Zn3In2Se6 in R3 / r2SCAN+rVV10 / minimum Zn–Se interatomic distance 2.39 Å / minimum In–Se interatomic distance 2.58 Å